aqueous [Y(H3SiO4)(OH)(H2O)6]⁺, square antiprismatic, singlet, ligand bound by 1 O, protonated at O ×3; ligand, in any protonation state: silicate
functional: ωB97M-V/SMD//B3LYP-D4 with no outer waters
Wiberg bond order of the Y–O bond to the ligand: 0.55
WBO(Y–OH): 0.54
WBI_min(Y–OH2): 0.25
maximum yttrium–water bond order (Wiberg): 0.28